Computed values

ZnO, N substituting for O next to N substituting for O, charge -1, spin 1/2, about Cs symmetry, nucleus: N with 4 Zn at 1.93 to 1.96 Å, part of the defect and with the most spin, mean of 2 alike by HSE06 → N_p↑ − N_p↓ in the atom's PAW sphere 0.277 electrons
ferroelectric orthorhombic HfO2, O monovacancy next to C substituting for O, charge -1, spin 1/2, on the O site with 3 Hf at a mean 2.10 Å and the O site with 4 Hf at a mean 2.18 Å, about C1 symmetry, nucleus: O with 4 Hf at 2.13 to 2.27 Å, 2.15 Å from the atom with the most spin by HSE06 (remark: this charge is never the stable one; the electron may be partly the host's own) → N_p↑ − N_p↓ in the atom's PAW sphere 0.010 electrons